Crystal & Case & Method & Remark & Result \\
\hline
SiOCH, modeled as methylated amorphous SiO$_2$ with 2.8 Si-CH$_3$ and 1.4 OH per nm² & SiH2I2 adsorbed, 1.45 nm² cell & transition-state theory on r2SCAN+rVV10 & not checked against measurements; one patch of a glass that a learned potential made; the slab may have a lower form & Arrhenius activation energy of molecular desorption (250 °C) 0.45 eV; log10 of the prefactor of molecular desorption in s⁻¹ (250 °C) 17.0; log10 of the rate constant of molecular desorption in s⁻¹ (150 °C) 11.6; log10 of the rate constant of molecular desorption in s⁻¹ (250 °C) 12.6 \\
bare TiN(100) & MoOF4 adsorbed on a full inhibitor layer of acetic acid (bound by AcOH → C2H3O2* + ½ H2; 5.6 per nm²), less one molecule per cell,, 1.78 nm² cell & transition-state theory on r2SCAN+rVV10 & not checked against measurements; with estimated vibrations & Arrhenius activation energy of molecular desorption (400 °C) 3.40 eV; log10 of the prefactor of molecular desorption in s⁻¹ (400 °C) 18.4; log10 of the rate constant of molecular desorption in s⁻¹ (250 °C) -14.4; log10 of the rate constant of molecular desorption in s⁻¹ (400 °C) -7.1; log10 of the rate constant of molecular desorption in s⁻¹ (550 °C) -2.4 \\
bare W(110) surface & Mo(CO)6 adsorbed on a full inhibitor layer of bis(dimethylamino)dimethylsilane (bound by SiMe2(NMe2)2 → SiC4H12N* + C2H6N*; 1.3 per nm²), less one molecule per cell,, 1.48 nm² cell & transition-state theory on rev-vdW-DF2//r2SCAN+rVV10 & not checked against measurements; the adsorbed molecule has taken so much charge that it has all but reacted; with estimated vibrations & Arrhenius activation energy of molecular desorption (250 °C) 4.58 eV; log10 of the rate constant of molecular desorption in s⁻¹ (150 °C) -35.0; log10 of the rate constant of molecular desorption in s⁻¹ (250 °C) -24.6; log10 of the rate constant of molecular desorption in s⁻¹ (350 °C) -17.5 \\
bare Mo(110) surface & dicarbonyl(methylcyclopentadienyl)(nitrosyl)molybdenum adsorbed on a full inhibitor layer of bis(dimethylamino)dimethylsilane (bound by SiMe2(NMe2)2 → SiC6H17N2* + ½ H2; 2.0 per nm²), less one molecule per cell,, 1.54 nm² cell & transition-state theory on optB88-vdW//r2SCAN+rVV10 & not checked against measurements; the adsorbed molecule has taken so much charge that it has all but reacted; with estimated vibrations & Arrhenius activation energy of molecular desorption (250 °C) 6.01 eV; log10 of the rate constant of molecular desorption in s⁻¹ (150 °C) -50.2; log10 of the rate constant of molecular desorption in s⁻¹ (250 °C) -36.5; log10 of the rate constant of molecular desorption in s⁻¹ (350 °C) -27.2 \\